Calculated properties

compound; space group; system; theory; remark; result
Zr2Sc4YCsN8; R-3m, No. 166; -; r²SCAN; -; "shear modulus 106 GPa; Young's modulus 262 GPa"
Al2InMgAsSe4; P1, No. 1; -; HSE06; -; "computed least direct gap 2.74 eV; computed band gap with spin-orbit coupling 2.63 eV"
PtPdLa3KTe3; P-3m1, No. 164; -; r2SCAN+rVV10; -; "surface energy of the lowest termination of the easiest face 0.53 J/m²; work function of the lowest termination of the easiest face 0.97 eV"
CaSrBa2NaB3N6 (010) surface; C2/m, No. 12; -; r²SCAN; may be polar; surface energy 1.16 J/m²
ordered In1.5Ga0.5O3; Ia-3, No. 206; -; r²SCAN; -; "depth of the self-trapped hole's level 1.05 eV; hole self-trapping energy 0.35 eV"
Bi2Ta4P3 (0001) surface; P6_3/mmc, No. 194; -; r2SCAN+D4; -; work function 3.85 eV
Cd2Ti3B4; Immm, No. 71; -; r²SCAN; -; net magnetic moment 0.00 μB per atom
In3Nb6C4; P-6m2, No. 187; -; r²SCAN; -; formation energy -0.55 eV per atom
AlPt6Co3Nb20; P2/m, No. 10; neutral V_Co center, Co-rich chemical potentials; r²SCAN; -; formation energy 2.07 eV
Al4Zn4Mg3Cu6Se16; P1, No. 1; -; DD-r2SCANH with spin-orbit coupling; -; computed band gap 2.11 eV
Be8BCl3F16; P6/m, No. 175; -; r²SCAN; -; volume 16.7 Å³ per atom
GaLuAs2; P3m1, No. 156; -; r2SCAN+rVV10; -; volume 23.5 Å³ per atom
BiTc3Zr4Ba; P4/nmm, No. 129; -; GGA-PBEsol; -; formation energy -0.46 eV per atom
In7Cd15MgCu8BS32; P1, No. 1; -; r2SCANh; -; net magnetic moment 0.00 μB per atom
Zr3Al; I4/mmm; (001) surface; r²SCAN; -; surface energy 1.65 J/m²
Mn5Pb2O12; P-1, No. 2; -; r2SCAN+U+rVV10; -; "exfoliation energy 29.3 meV/Å²; exfoliation energy without the dispersion term 14.2 meV/Å²"
Co4GeAs3; Pm, No. 6; -; r²SCAN; -; volume 13.0 Å³ per atom
Au8Ag3 (112) surface; C2/m, No. 12; -; r²SCAN; -; surface energy 0.98 J/m²
Ir16Be8Si8H; Immm; no spin; r²SCAN; -; "density 14.62 g/cm³; cohesive energy 6.19 eV/atom; states at Fermi level 0.261 per eV per atom"
W7TaMnCa7O32; P1, No. 1; -; r2SCAN+U+rVV10; the magnetic order is undecided; largest atomic moment 3.38 μB
pyrochlore Ce2La2O7 (331) surface; -; -; r²SCAN; -; surface energy 0.94 J/m²
CoAc2Si; P6_3/mmc, No. 194; -; r2SCAN+rVV10; -; formation energy -0.33 eV per atom
PbBi4Ge5O18; P1; -; r2SCANh; -; "computed least direct gap 3.26 eV; computed band gap with spin-orbit coupling 3.21 eV; density 6.61 g/cm³; energy above competing phases 57 meV/atom"
GaCr3W2 (10-11) surface; P-3m1, No. 164; -; r²SCAN; -; surface energy 2.90 J/m²
GaNi2Si3; R3m, No. 160; -; r²SCAN; -; volume 13.3 Å³ per atom
Hf5Ti2Sn2N6; P-3m1; (0001) surface; r²SCAN; -; surface energy 0.40 J/m²
AlCo3Fe2; P-3m1, No. 164; -; r²SCAN; -; "largest atomic moment 3.04 μB; magnetisation 1.71 T; size of the spin polarisation at Fermi level 100 %; lead of parallel spins over the best other order 126 meV per magnetic atom"
ZnCo2Fe; Fm-3m, No. 225; -; r²SCAN; -; volume 11.4 Å³ per atom
AgK2SbO4; P4/mmm, No. 123; -; HSE06; -; "computed least direct gap 2.05 eV; computed band gap with spin-orbit coupling 1.42 eV"
Ta4MnAg5Cs10Te20; C2/c, No. 15; -; r2SCAN+rVV10; -; "shear modulus 5 GPa; Young's modulus 13 GPa"
Al3CuP2Se2; Pmc2_1, No. 26; -; HSE06; -; formation energy -0.77 eV per atom
ScBaGe (001) surface; I4/mmm, No. 139; -; r²SCAN; -; surface energy 0.21 J/m²